Simulation summary

Formula  Space group  Case  Theory  Remark  Result
monoclinic zirconium oxide  P21/c, no. 14  Ta_Zr–La_Zr, charge -1, spin 1/2, about C1 symmetry, nucleus: Zr with 7 O at 2.02 to 2.29 Å, 3.96 Å from the atom with the most spin  DFT-HSE06  not checked against measurements  quadrupolar coupling constant of ⁹¹Zr -30.3 MHz; quadrupolar asymmetry parameter ηQ 0.56
ordered Hf0.5Zr0.5O2  Pc, no. 7  v_O–Y_Zr, polar orthorhombic phase, Hf and Zr in alternate (001) planes, charge 0, spin 1/2, on the O site with 1 Hf and 2 Zr at a mean 2.11 Å, about C1 symmetry, nucleus: Zr with 6 O at 2.01 to 2.25 Å, 3.59 Å from the atom with the most spin  DFT-HSE06  -  quadrupolar coupling constant of ⁹¹Zr -36.4 MHz; quadrupolar asymmetry parameter ηQ 0.47; site spin magnetisation (Voronoi-cell integration) 0.182 electrons; PAW-sphere s spin population of the atom 0.013 electrons; p-orbital spin population in the atom's PAW sphere 0.006 electrons; integrated d spin density inside the atomic PAW sphere 0.060 electrons
zirconium(IV) silicate  I41/amd, no. 141  Y_Zr–Al_Si, charge -1, spin 1/2, about Cs symmetry, nucleus: Zr with 8 O at 2.11 to 2.28 Å, 2.28 Å from the atom with the most spin  DD-PBE0 on HSE06 geometries  -  quadrupolar coupling constant of ⁹¹Zr -16.8 MHz; site spin magnetisation (Voronoi-cell integration) -0.012 electrons
HfO2  Pca21  Zr on Hf's site next to interstitial O, charge +1, spin 1/2, about C1 symmetry, nucleus: Zr with 8 O at 2.05 to 2.30 Å, part of the defect, 2.2 Å from the atom with the most spin  r2SCAN on HSE06 geometries  this charge is never the stable one; the electron may be partly the host's own  quadrupolar coupling constant of ⁹¹Zr 35.5 MHz; site spin magnetisation (Voronoi-cell integration) -0.008 electrons
α-quartz silicon(IV) oxide  -  Zr_Si–Al_Si, charge 0, spin 1/2, about C1 symmetry, nucleus: Zr with 4 O at 1.90 to 2.03 Å, part of the defect, 2.03 Å from the atom with the most spin  r2SCAN on HSE06 geometries  HSE06, which gave the structure, may spread the hole too far  quadrupolar coupling constant of ⁹¹Zr -17.8 MHz; site spin magnetisation (Voronoi-cell integration) -0.007 electrons
hexagonal lanthanum(III) oxide  P-3m1, no. 164  Zr_La–F_O, charge -1, spin 1/2, on the O site with 6 La at a mean 2.73 Å, about C1 symmetry, nucleus: Zr with 5 O at 2.05 to 2.20 Å, part of the defect, 4.22 Å from the atom with the most spin  PBEsol on HSE06 geometries  the cell is far too small for this state  quadrupolar coupling constant of ⁹¹Zr -67.8 MHz; site spin magnetisation (Voronoi-cell integration) 0.008 electrons